First-principles data

Formula & Space group & Case & Theory & Remark & Result \\
\hline
w-AlN:Yb with Yb at 8.33% of cation sites & - & fully relaxed, single Al$_{44}$Yb$_{4}$N$_{48}$ SQS & r2SCAN+rVV10 & - & cell volume normalized per cation site 21.66 Å³; unit-cell c/a ratio 1.586; average internal structural parameter u 0.3843 \\
alpha-quartz silicon(IV) oxide & No. 154 & O-site P & r2SCAN with HSE06 band edges & this method missed its lab check on levels & ZPL energy for hole capture by the -1 charge state 4.97 eV; Franck-Condon shift d$_{FC}$ for capture of a hole by a center of charge -1 0.98 eV; mean energy of the phonons coupled to hole capture by a centre of charge -1 89 meV; lower-bound estimate of the Huang–Rhys parameter S for hole trapping in charge state -1 11.0; classical energy barrier for hole capture by multiphonon emission at charge -1 4.09 eV; luminescence band width at 300 K for capture of a hole by the defect with charge -1 0.72 eV \\
slab model of the monoclinic HfO$_{2}$ (100) surface (P21/c, free-standing, 6 cation layers) & - & added O coverage of 2 per 27 Å² on each face, bound as peroxide & r2SCAN+rVV10 & not checked against measurements & cation layer 1–2 spacing change vs. bulk (layer 1 at surface, avg. of both sides) 2.5 %; cation layer 2–3 spacing change vs. bulk (layer 1 at surface, avg. of both sides) 0.1 %; cation layer 3–4 spacing change vs. bulk (layer 1 at surface, avg. of both sides) 0.3 % \\
O_i in a-In-Ga-O (In:Ga = 2:1) & - & at a site where it rests at charge 0 as a peroxide ion, with O bonded to Ga at 2.14 Å, In at 2.24 Å, In at 2.44 Å, and O bonded to Ga at 2.05 Å, In at 2.23 Å, In at 2.40 Å, In at 2.63 Å & DFT (r2SCAN) & a learned potential made the glass; not checked against measurements, and a related check on crystals missed; a single hole may be bound too weakly; one site in one model & (0/−1) acceptor level below the conduction band 0.94 eV; (−1/−2) double acceptor level below the conduction band 1.09 eV; acceptor ionization energy (0/−1) 0.56 eV; (−1/−2) double acceptor level above the valence band 0.41 eV \\
TiN(100) (clean surface) & - & reaction W(CO)6 → W(CO)5* + CO* at a full inhibitor layer of butanethiol (bound by BuSH → C4H9S* + ½ H2; 5.6 per nm²), 1.78 nm² supercell & r2SCAN+rVV10 & not checked against measurements; from a constrained structure, not a true saddle; the inhibitors move aside, over an unknown barrier; the reference layer relaxed to a lower form & E$_{TS}$ relative to the separated reactants 5.09 eV; ΔE$_{TS}$, inhibited minus uninhibited surface, each at its best site 6.23 eV \\
aqueous equilibrium [Ca(H2O)9]²⁺ + C2H4O7P2⁴⁻ ⇌ [Ca(C2H4O7P2)(H2O)4]²⁻ + 5 H2O & - & ligand, in any protonation state: 1-hydroxyethane-1,1-diphosphonate & ωB97M-V/C-PCM//B3LYP-D4 with no outer waters & the same calculation in ωB97M-V/SMD missed its lab check & base-10 logarithm of the binding constant K at 25 °C 34.1 \\
CH$_{2}$NH* → CH$_{2}$N* + H* on Ru(10$\bar{1}$1) & - & - & RPBE//rev-vdW-DF2 & not checked against measurements & surface reaction energy ΔE, each adsorbate in its own cell -0.32 eV \\
gaseous (CH2SiCl2)2 & - & name: 1,1,3,3-tetrachloro-1,3-disilacyclobutane & PBE0-D3(BJ)//ωB97X-D3(BJ) & - & vertical IP 9.99 eV; adiabatic ionization energy (AIE) 9.56 eV \\
Rh(111) (clean surface) & - & C atom (bonded to H, 2 C and Ru; C-C 1.41 to 1.43 Å, C-Ru 2.28 Å; one of 3 alike) of intact adsorbed Ru(EtCp)2, coverage 1.01 × 10¹⁴ cm⁻² & PBEsol ΔSCF on r2SCAN+rVV10 geometries & not checked against measurements; partly dissociated, with a bond stretched by over 18% & C 1s BE shift from Ru(EtCp)2 vapor (reference atom: C bonded to H, 2 C and Ru, with heavy neighbors at 1.43, 1.43 and 2.18 Å), with the work function of the surface before adsorption added -0.03 eV \\
amorphous In-Ga-Zn-O (In:Ga:Zn = 2:1:3) & - & In atom (bonded to 6 O; 3.40 Å from the defect) at interstitial H (charge -1; as H on metal; nearest metals In at 1.7 Å, Ga at 2.6 Å, Zn at 2.7 Å, Ga at 2.8 Å and Zn at 3.1 Å) & HSE06 on r2SCAN geometries & such values missed their lab check, which had only other elements; a learned potential made the glass; usually not the lowest form at this charge; includes a lasting rearrangement of the glass & indium-115 quadrupolar coupling C_Q 202 MHz \\
Cl substituting for Co at the coincidence interface of Si-terminated CoSi2(111) with two sheets of graphene & - & area per solute 1.10 nm², commensurate at 3:7 surface cells, twist angle of 10.9°, in-plane strains of 0.1% and 0.1% in the graphene & r2SCAN+rVV10 & not checked against measurements; an idealized interface, with no sites tried inside the graphene; the solute relaxes over 1 Å off that site & E$_{seg}$ at the most stable segregation site, relative to a substitutional site in bulk CoSi$_{2}$ (negative if bound) -3.10 eV \\
gas-phase reaction Cu(hfac)2(thf) → Cu(hfac)2 + THF & - & hfac: hexafluoroacetylacetonato, thf: tetrahydrofuran & ωB97M-V//PBE0-D3(BJ) & this method missed its lab check & bond dissociation enthalpy (BDE) at 298 K 65.5 kJ mol⁻¹; G(products) − G(reactants) at 298 K and 1 bar 16 kJ mol⁻¹; G(products) − G(reactants) at 500 K and 1 bar -21 kJ mol⁻¹; G(products) − G(reactants) at 700 K and 1 bar -58 kJ mol⁻¹ \\
a shorted capacitor of polar (Pca21) Hf0.5Zr0.5O2 (111) between Ru(0001) electrodes & - & 6 cation planes thick, ordered alloy, hcp Ru strained to fit the film, abrupt single-domain model, polarization counted from cubic fluorite, polarized from bottom to top, with one added H atom in the bottom electrode, one per 45 Å², neutral cell & PBEsol with a finer k-mesh on r2SCAN+rVV10 geometries & not checked against measurements & formation energy of the added H (relative to H2 at 0 K, uncorrected) 0.05 eV \\
gaseous BHEt & - & name: ethylhydridoboron & B2GP-PLYP-D3(BJ)//ωB97X-D3(BJ) & - & adiabatic ionization energy (AIE) 6.81 eV \\
amorphous InGaZnO$_{4}$ cooled from the melt at 3 K/ps & - & O atom (bonded to 2 In, 1 Ga and 1 Zn; 2.90 Å from the defect) at an O vacancy (charge +2; the missing O was bonded to 3 In and 1 Zn; nearest metals In at 2.2 Å, In at 2.3 Å, In at 2.6 Å, Zn at 2.7 Å and Ga at 3.1 Å) & DFT (r2SCAN) & such values missed their lab check; a learned potential made the glass & electric quadrupole coupling constant C_Q of the O-17 nucleus 2.13 MHz; asymmetry parameter of the nuclear quadrupole interaction 0.26 \\
the aqueous reaction H2O2 + H14Si9 (SMILES [SiH2]1[SiH]2[SiH2][SiH]3[SiH2][SiH]1[SiH2][SiH]3[SiH2]2) → H2O + H14OSi9 (SMILES O1[SiH]2[SiH2][SiH]3[SiH2][SiH]1[SiH2][SiH]([SiH2]2)[SiH2]3) & - & undissociated molecules at 1 mol/L in pure water, no explicit solvent & ωB97M-V/SMD//B3LYP-D4 & checked against only a few measurements & ΔG$_{rxn}$ at 25 °C -470.1 kJ mol⁻¹; electronic energy of reaction -486.1 kJ mol⁻¹ \\